DFT results

Calculations on a foreign W atom on the (0001) crystal face of Ru (No. 194) (unreconstructed vicinal (01-19) surface, close-packed B steps (triangular microfacet) alternating with A steps, mean terrace width 10.5 Å, W substituting for a surface Ru atom at the terrace center, one W per 8.1 Å of step length) with RPBE on rescaled PBEsol geometries yield a magnetic moment on the W atom of 0.0 μ_B.